Relaxed structures from a DFT study of Ge on Sb's site at the Sb core of the 30° Shockley partial in GaSb (F-43m)

They can include metastable forms and reference structures, such as a clean host or a free molecule. Learned potentials proposed many of the starting structures, and made any amorphous part.

The defect in the dipole's cell (Ga288GeSb287, charge +1), relaxed in r2SCAN:
576
Lattice="23.1983 -21.2788 1.0439 21.9976 21.2788 -0.9209 0 0 17.3492" pbc="T T T"
Sb 13.514 10.177 -0.388
Ga 16.038 11.049 -0.25
Ga 31.075 11.074 -0.314
Sb 18.597 6.634 -0.198
Sb 26.127 6.626 -0.166
Ga 21.107 7.508 -0.165
Ga 28.623 7.507 -0.222
Sb 21.082 10.166 -0.181
Sb 28.592 10.16 -0.23
Ga 23.588 11.046 -0.177
Sb 16.069 13.716 -0.22
Ga 26.093 14.592 -0.171
Sb 23.704 3.085 -0.077
Ga 18.659 3.977 -0.124
Ga 26.198 3.971 -0.104
Sb 23.593 13.705 -0.139
Ga 18.591 14.593 -0.149
Sb 26.127 17.247 -0.091
Sb 18.662 17.254 -0.057
Ga 21.183 18.153 -0.034
Ga 16.434 0.44 0.072
Ga 23.824 0.43 0.055
Sb 13.992 -0.477 0.183
Ga 14.022 -3.137 0.303
Ga 29.068 -3.097 0.268
Sb 31.694 -7.504 0.436
Sb 34.228 -3.879 0.436
Ga 11.609 -6.802 0.507
Ga 34.212 -6.566 0.538
Sb 11.614 -4.194 0.532
Sb 9.081 -7.574 0.638
Ga 6.615 -3.119 0.768
Ga 36.774 -3.04 0.93
Sb 6.679 -0.451 0.948
Ga 4.245 0.473 1.051
Sb 44.603 -0.458 1.182
Ga 42.126 0.445 1.253
Sb 4.579 3.117 1.307
Sb 36.938 -0.395 1.417
Ga 7.141 3.973 1.387
Sb 7.187 6.639 1.485
Ga 37.32 4.056 1.626
Sb 37.357 6.695 1.666
Ga 9.72 7.498 1.694
Sb 12.34 3.002 1.83
Sb 34.835 3.217 1.831
Ga 32.362 7.568 1.801
Sb 32.341 10.207 1.826
Ga 12.256 11.095 1.754
Ga 14.835 3.953 1.947
Sb 14.8 6.62 1.862
Sb 29.887 6.636 1.937
Sb 17.305 10.17 1.932
Ga 27.341 11.046 1.946
Ge 10.371 -0.688 2.006
Ga 29.948 3.98 2.008
Sb 22.369 6.626 2.013
Ga 17.315 7.507 1.955
Ga 24.871 7.506 2.003
Sb 24.841 10.162 1.989
Ga 19.82 11.049 1.984
Sb 19.839 13.71 2.024
Sb 27.34 13.699 1.977
Ga 22.349 14.595 2.039
Sb 32.522 -0.437 2.134
Sb 19.934 3.09 2.068
Sb 27.462 3.089 2.068
Ga 22.436 3.969 2.079
Sb 22.406 17.255 2.13
Ga 24.914 18.152 2.103
Sb 25.129 -0.454 2.214
Ga 20.087 0.438 2.247
Ga 27.622 0.434 2.171
Ga 22.772 -17.268 2.349
Sb 17.601 -0.45 2.295
Ga 12.552 0.354 2.253
Sb 20.268 -18.167 2.387
Sb 22.84 -14.611 2.437
Ga 25.352 -13.727 2.445
Ga 22.833 -6.642 2.445
Sb 22.769 -3.986 2.374
Ga 17.742 -3.105 2.401
Ga 25.273 -3.108 2.378
Ga 17.852 -13.708 2.501
Sb 17.856 -11.057 2.527
Sb 25.374 -11.067 2.479
Ga 20.355 -10.177 2.479
Ga 27.89 -10.189 2.524
Sb 20.33 -7.522 2.461
Sb 27.881 -7.528 2.497
Ga 15.311 -6.653 2.54
Sb 15.26 -4.001 2.485
Sb 30.354 -3.98 2.48
Ga 32.864 -3.055 2.533
Ga 30.396 -6.641 2.579
Ga 10.334 -3.082 2.584
Sb 32.942 -11.099 2.687
Ga 12.85 -10.214 2.665
Sb 12.832 -7.574 2.695
Sb 35.477 -7.503 2.741
Ga 34.812 0.705 2.669
Ga 7.833 -6.686 2.82
Sb 7.874 -4.047 2.874
Ga 8.309 0.373 2.938
Ga 38.009 -6.657 2.981
Sb 38.067 -3.994 3.073
Ga 40.614 -3.129 3.163
Sb 3.059 -0.458 3.215
Ga 0.586 0.454 3.288
Sb 40.892 -0.473 3.406
Ga 38.423 0.393 3.517
Sb 8.444 3.023 3.53
Sb 38.542 3.085 3.74
Ga 10.987 3.882 3.908
Sb 10.997 6.573 3.893
Ga 36.114 7.561 3.854
Ga 33.629 4.171 3.991
Sb 33.591 6.778 3.983
Ga 13.512 7.498 4.003
Sb 13.516 10.178 3.95
Ga 31.093 11.063 4.019
Sb 18.59 6.626 4.14
Ga 28.633 7.52 4.111
Sb 28.597 10.172 4.104
Ga 16.036 11.058 4.088
Sb 16.059 13.726 4.122
Sb 16.137 3.084 4.157
Sb 31.21 3.091 4.161
Ga 18.65 3.967 4.215
Ga 26.201 3.97 4.231
Sb 26.138 6.627 4.168
Ga 21.101 7.506 4.173
Sb 21.083 10.166 4.155
Ga 23.59 11.05 4.159
Sb 23.605 13.71 4.195
Ga 18.581 14.595 4.195
Ga 26.11 14.601 4.161
Sb 26.17 17.261 4.24
Ga 31.279 0.409 4.313
Sb 23.709 3.087 4.257
Sb 18.642 17.256 4.295
Ga 21.161 18.151 4.31
Sb 21.389 -0.45 4.4
Sb 28.807 -0.455 4.395
Ga 16.26 0.436 4.426
Ga 23.876 0.434 4.376
Sb 24.007 -18.161 4.513
Ga 26.531 -17.265 4.524
Ga 21.506 -3.105 4.534
Sb 13.758 -0.476 4.514
Ga 19.024 -17.272 4.572
Sb 26.603 -14.607 4.619
Ga 21.589 -13.725 4.613
Sb 21.604 -11.066 4.646
Ga 24.111 -10.184 4.643
Sb 24.092 -7.526 4.624
Ga 19.076 -6.645 4.632
Sb 19.014 -3.991 4.565
Sb 26.545 -3.994 4.571
Ga 29.053 -3.101 4.612
Sb 19.089 -14.614 4.652
Ga 29.129 -13.729 4.682
Sb 29.161 -11.062 4.707
Ga 16.606 -10.18 4.706
Sb 16.581 -7.53 4.693
Ga 26.603 -6.651 4.651
Ga 13.989 -3.119 4.65
Sb 14.12 -11.084 4.8
Ga 31.686 -10.18 4.829
Sb 31.7 -7.502 4.772
Ga 11.541 -6.624 4.839
Sb 11.494 -3.957 4.818
Sb 34.248 -3.881 4.77
Ga 34.221 -6.568 4.871
Sb 9.071 -7.569 4.97
Ga 6.683 -3.124 5.079
Ga 36.817 -3.083 5.247
Sb 6.961 -0.46 5.15
Ga 34.898 0.699 5.183
Ga 4.455 0.448 5.32
Sb 44.515 -0.459 5.554
Ga 42.035 0.448 5.641
Sb 4.608 3.108 5.63
Sb 37.184 -0.465 5.701
Ga 7.156 3.97 5.678
Sb 7.198 6.638 5.804
Ga 37.346 4.061 5.922
Sb 37.367 6.698 6
Ga 9.727 7.497 6.021
Sb 34.876 3.197 6.082
Ga 12.256 11.096 6.091
Sb 12.313 3.021 6.179
Sb 14.794 6.615 6.204
Ga 32.355 7.577 6.185
Sb 32.339 10.214 6.184
Ga 14.835 3.946 6.291
Ga 29.939 3.985 6.308
Sb 22.371 6.625 6.347
Sb 29.88 6.641 6.276
Ga 17.313 7.502 6.292
Ga 24.872 7.503 6.335
Sb 17.305 10.166 6.266
Sb 24.838 10.158 6.324
Ga 19.821 11.044 6.32
Ga 27.338 11.036 6.285
Sb 27.327 13.687 6.321
Sb 32.746 -0.381 6.416
Sb 19.939 3.09 6.401
Sb 27.455 3.089 6.408
Ga 22.44 3.969 6.414
Sb 19.844 13.706 6.356
Ga 22.354 14.595 6.369
Ga 24.926 18.159 6.422
Ga 20.11 0.438 6.54
Sb 22.418 17.255 6.455
Sb 17.628 -0.454 6.557
Sb 25.094 -0.457 6.581
Ga 27.573 0.434 6.554
Sb 20.252 -18.165 6.73
Ga 22.761 -17.266 6.69
Sb 22.766 -3.988 6.718
Ga 17.748 -3.108 6.722
Ga 25.268 -3.11 6.72
Sb 22.834 -14.608 6.777
Ga 17.859 -13.704 6.833
Ga 25.346 -13.719 6.784
Sb 25.375 -11.059 6.816
Ga 20.356 -10.176 6.82
Sb 20.328 -7.522 6.806
Sb 27.891 -7.517 6.834
Ga 22.83 -6.644 6.788
Sb 15.267 -4.01 6.798
Sb 30.378 -3.957 6.812
Ga 12.572 0.412 6.75
Sb 17.858 -11.055 6.868
Ga 27.893 -10.18 6.863
Ga 15.317 -6.662 6.864
Ga 30.41 -6.624 6.912
Ga 32.894 -3.017 6.855
Sb 32.945 -11.1 7.023
Ga 12.848 -10.213 6.963
Sb 12.831 -7.572 6.951
Sb 35.472 -7.502 7.083
Ga 10.317 -3.259 7.12
Ga 7.82 -6.714 7.162
Sb 7.82 -4.075 7.245
Ga 38.001 -6.653 7.333
Sb 38.047 -3.988 7.441
Ga 40.588 -3.117 7.514
Sb 3.126 -0.449 7.465
Ga 7.937 0.47 7.47
Ga 0.646 0.455 7.56
Sb 10.293 -0.668 7.744
Sb 40.769 -0.453 7.803
Sb 8.396 3.082 7.883
Ga 38.28 0.482 7.954
Sb 38.513 3.141 8.092
Sb 10.983 6.577 8.235
Ga 36.111 7.57 8.187
Ga 10.979 3.888 8.27
Ga 33.645 4.01 8.303
Sb 33.626 6.667 8.309
Ga 13.506 7.498 8.343
Sb 13.515 10.177 8.287
Sb 28.59 10.158 8.444
Ga 16.039 11.05 8.424
Ga 31.075 11.071 8.359
Sb 16.162 3.085 8.496
Sb 31.177 3.12 8.487
Ga 18.663 3.979 8.55
Sb 18.599 6.635 8.476
Sb 26.126 6.625 8.508
Ga 21.109 7.509 8.509
Ga 28.622 7.506 8.452
Sb 21.082 10.167 8.494
Ga 23.589 11.046 8.497
Sb 16.069 13.716 8.455
Sb 23.593 13.705 8.535
Ga 18.591 14.594 8.525
Ga 26.093 14.591 8.501
Ga 31.406 0.476 8.559
Sb 23.703 3.084 8.597
Ga 26.198 3.97 8.571
Sb 26.124 17.248 8.582
Sb 18.662 17.255 8.618
Ga 21.184 18.153 8.639
Sb 28.912 -0.446 8.693
Ga 16.454 0.445 8.737
Ga 23.822 0.429 8.73
Sb 24.018 -18.161 8.84
Ga 26.541 -17.267 8.845
Sb 14.01 -0.481 8.826
Sb 21.331 -0.45 8.75
Ga 19.02 -17.268 8.917
Sb 26.608 -14.608 8.945
Sb 18.998 -3.986 8.904
Sb 26.556 -3.985 8.905
Ga 21.493 -3.104 8.872
Ga 29.068 -3.097 8.943
Sb 19.084 -14.61 8.993
Ga 21.586 -13.724 8.953
Ga 29.136 -13.739 9.01
Sb 21.608 -11.065 8.984
Sb 29.162 -11.07 9.041
Ga 16.595 -10.184 9.045
Ga 24.115 -10.182 8.982
Sb 16.564 -7.531 9.034
Sb 24.1 -7.523 8.961
Ga 19.06 -6.642 8.971
Ga 26.612 -6.644 8.986
Ga 14.035 -3.144 8.98
Sb 14.095 -11.059 9.135
Sb 31.694 -7.504 9.111
Sb 34.229 -3.879 9.111
Ga 31.685 -10.183 9.164
Ga 11.611 -6.822 9.175
Ga 34.212 -6.567 9.212
Sb 11.623 -4.209 9.177
Sb 9.077 -7.576 9.308
Ga 6.615 -3.128 9.434
Ga 36.774 -3.04 9.605
Sb 6.658 -0.45 9.594
Ga 4.221 0.478 9.716
Sb 44.606 -0.458 9.854
Ga 42.128 0.445 9.926
Sb 4.572 3.12 9.979
Ga 7.13 3.985 10.046
Sb 36.939 -0.396 10.092
Sb 7.183 6.648 10.155
Ga 37.32 4.057 10.301
Sb 37.357 6.696 10.34
Ga 9.72 7.496 10.368
Ga 12.256 11.094 10.429
Sb 12.355 3.04 10.508
Sb 34.835 3.217 10.506
Sb 14.806 6.632 10.537
Ga 32.362 7.568 10.476
Sb 32.34 10.207 10.5
Ga 14.86 3.97 10.625
Sb 29.886 6.636 10.611
Ga 17.323 7.513 10.63
Sb 17.308 10.174 10.607
Ga 27.339 11.039 10.621
Sb 10.365 -0.675 10.673
Sb 19.935 3.09 10.743
Sb 27.461 3.089 10.742
Ga 29.948 3.98 10.682
Sb 22.368 6.625 10.688
Ga 24.87 7.504 10.678
Sb 24.839 10.16 10.663
Ga 19.822 11.051 10.659
Sb 19.839 13.712 10.699
Sb 27.332 13.692 10.653
Ga 22.35 14.596 10.713
Sb 32.523 -0.437 10.808
Ga 27.621 0.434 10.846
Ga 22.437 3.969 10.754
Sb 22.406 17.255 10.805
Ga 24.914 18.152 10.778
Sb 25.128 -0.454 10.889
Ga 12.734 0.433 10.947
Ga 20.086 0.439 10.922
Ga 22.772 -17.268 11.022
Sb 22.77 -3.986 11.049
Sb 17.598 -0.449 10.971
Sb 20.268 -18.167 11.061
Sb 22.84 -14.611 11.111
Ga 25.352 -13.727 11.119
Sb 20.33 -7.522 11.136
Ga 22.833 -6.642 11.12
Ga 17.749 -3.104 11.074
Ga 25.273 -3.108 11.053
Ga 17.852 -13.708 11.175
Sb 17.856 -11.058 11.202
Sb 25.374 -11.067 11.153
Ga 20.355 -10.177 11.154
Ga 27.89 -10.189 11.198
Sb 27.881 -7.528 11.172
Ga 15.312 -6.658 11.215
Sb 15.267 -4.004 11.161
Sb 30.354 -3.98 11.155
Ga 32.864 -3.055 11.208
Ga 12.85 -10.215 11.34
Ga 30.396 -6.641 11.254
Ga 10.341 -3.261 11.29
Ga 34.812 0.705 11.344
Sb 32.943 -11.1 11.362
Sb 12.831 -7.573 11.371
Sb 35.477 -7.504 11.416
Ga 7.828 -6.71 11.496
Sb 7.842 -4.067 11.553
Ga 38.009 -6.657 11.656
Sb 38.067 -3.994 11.748
Ga 8.111 0.45 11.663
Ga 40.614 -3.129 11.837
Sb 3.058 -0.458 11.892
Ga 0.585 0.454 11.962
Sb 40.894 -0.473 12.08
Ga 38.424 0.393 12.191
Sb 8.434 3.066 12.204
Sb 38.543 3.085 12.414
Ga 36.114 7.562 12.528
Ga 11.002 3.877 12.607
Sb 10.993 6.57 12.57
Sb 13.515 10.176 12.626
Ga 33.629 4.171 12.665
Sb 33.591 6.779 12.658
Ga 13.511 7.495 12.681
Ga 31.094 11.061 12.695
Sb 16.142 3.087 12.839
Sb 31.21 3.091 12.835
Sb 18.592 6.628 12.816
Sb 26.138 6.626 12.844
Ga 21.102 7.506 12.849
Ga 28.633 7.519 12.786
Sb 21.083 10.166 12.83
Sb 28.597 10.171 12.78
Ga 23.589 11.049 12.835
Ga 16.036 11.057 12.764
Sb 16.058 13.726 12.797
Ga 26.109 14.596 12.84
Sb 23.709 3.087 12.933
Ga 18.656 3.969 12.892
Ga 26.201 3.97 12.906
Sb 23.604 13.709 12.871
Ga 18.581 14.595 12.87
Sb 26.163 17.257 12.917
Ga 31.279 0.409 12.987
Sb 18.642 17.255 12.97
Ga 21.16 18.151 12.985
Sb 28.807 -0.455 13.069
Sb 21.386 -0.45 13.076
Ga 16.274 0.439 13.113
Ga 23.874 0.434 13.051
Sb 24.005 -18.161 13.188
Ga 19.025 -17.272 13.246
Ga 26.528 -17.263 13.2
Sb 19.016 -3.991 13.241
Sb 26.545 -3.994 13.245
Ga 21.507 -3.104 13.208
Sb 13.77 -0.471 13.241
Sb 19.089 -14.614 13.327
Sb 26.602 -14.606 13.293
Ga 21.589 -13.725 13.287
Sb 21.604 -11.066 13.321
Ga 24.111 -10.185 13.318
Sb 24.092 -7.527 13.299
Ga 26.603 -6.652 13.326
Ga 19.076 -6.645 13.306
Ga 14.002 -3.12 13.324
Ga 29.052 -3.101 13.287
Ga 29.127 -13.728 13.359
Sb 29.161 -11.062 13.381
Ga 16.607 -10.18 13.381
Sb 16.582 -7.531 13.369
Sb 31.7 -7.502 13.447
Sb 34.248 -3.881 13.445
Sb 14.119 -11.083 13.475
Ga 31.686 -10.18 13.504
Ga 11.546 -6.637 13.527
Ga 34.221 -6.568 13.546
Sb 11.513 -3.967 13.548
Sb 9.072 -7.57 13.65
Ga 6.678 -3.142 13.774
Ga 36.817 -3.083 13.921
Sb 6.929 -0.478 13.885
Ga 34.899 0.699 13.858
Ga 4.432 0.449 14.011
Sb 44.517 -0.459 14.23
Ga 42.037 0.448 14.316
Sb 4.602 3.109 14.307
Sb 37.184 -0.465 14.375
Ga 7.146 3.975 14.375
Sb 7.195 6.642 14.482
Ga 37.346 4.061 14.596
Sb 37.367 6.698 14.674
Ga 9.726 7.497 14.701
Sb 34.876 3.198 14.756
Ga 12.255 11.096 14.767
Sb 12.309 3.009 14.872
Sb 14.791 6.611 14.882
Ga 32.355 7.578 14.86
Sb 17.303 10.165 14.941
Sb 32.34 10.214 14.86
Ga 14.831 3.941 14.972
Ga 29.939 3.985 14.982
Sb 22.371 6.625 15.023
Sb 29.88 6.642 14.951
Ga 17.311 7.5 14.968
Ga 24.873 7.503 15.01
Sb 24.839 10.159 15
Ga 19.82 11.043 14.995
Ga 27.338 11.037 14.961
Sb 19.843 13.705 15.031
Sb 27.329 13.688 14.999
Ga 22.353 14.594 15.046
Sb 32.747 -0.381 15.09
Sb 19.94 3.09 15.079
Sb 27.455 3.089 15.083
Ga 22.44 3.969 15.09
Sb 22.416 17.254 15.131
Ga 24.924 18.158 15.103
Sb 17.628 -0.455 15.246
Ga 20.11 0.438 15.218
Ga 27.574 0.434 15.228
Sb 25.094 -0.457 15.255
Sb 20.253 -18.165 15.405
Ga 22.761 -17.266 15.366
Sb 22.765 -3.988 15.393
Ga 17.749 -3.108 15.397
Ga 25.268 -3.11 15.394
Sb 22.835 -14.609 15.452
Ga 17.859 -13.704 15.508
Ga 25.346 -13.719 15.461
Sb 17.858 -11.054 15.542
Sb 25.376 -11.06 15.491
Ga 20.356 -10.176 15.495
Ga 27.894 -10.181 15.539
Sb 20.328 -7.522 15.481
Sb 27.891 -7.518 15.509
Ga 15.318 -6.66 15.539
Ga 22.83 -6.644 15.462
Sb 15.27 -4.009 15.48
Sb 30.378 -3.958 15.486
Ga 32.894 -3.017 15.53
Ga 12.523 0.397 15.473
Ga 12.849 -10.213 15.641
Sb 12.834 -7.573 15.639
Ga 30.41 -6.624 15.587
Sb 32.944 -11.101 15.698
Sb 35.472 -7.502 15.758
Ga 7.823 -6.712 15.843
Ga 10.315 -3.217 15.835
Sb 7.829 -4.075 15.934
Ga 38.001 -6.653 16.008
Sb 38.047 -3.988 16.116
Ga 40.588 -3.117 16.189
Sb 3.122 -0.451 16.158
Ga 0.644 0.455 16.241
Ga 7.966 0.454 16.178
Sb 40.77 -0.453 16.477
Sb 10.294 -0.665 16.572
Ga 38.28 0.482 16.628
Sb 8.395 3.077 16.563
Sb 38.513 3.141 16.766
Sb 10.982 6.576 16.911
Ga 36.111 7.568 16.862
Ga 10.975 3.888 16.961
Ga 33.645 4.01 16.978
Sb 33.626 6.667 16.983
Ga 13.503 7.497 17.019
Ga 31.406 0.476 17.233
Sb 16.158 3.08 17.174
Sb 31.177 3.12 17.162
Sb 21.333 -0.45 17.426
Sb 28.912 -0.446 17.367
Sb 24.018 -18.161 17.516
Ga 26.542 -17.268 17.528
Ga 21.493 -3.104 17.547
Ga 19.02 -17.268 17.592
Sb 26.609 -14.609 17.622
Ga 21.586 -13.724 17.628
Sb 24.1 -7.523 17.635
Ga 19.06 -6.642 17.646
Sb 18.998 -3.986 17.581
Sb 26.556 -3.985 17.58
Sb 19.084 -14.61 17.668
Ga 29.137 -13.741 17.692
Sb 21.608 -11.065 17.659
Sb 29.163 -11.071 17.717
Ga 16.595 -10.182 17.719
Ga 24.115 -10.182 17.657
Sb 16.564 -7.53 17.71
Ga 26.611 -6.644 17.661
Sb 14.096 -11.062 17.811
Ga 31.685 -10.182 17.839
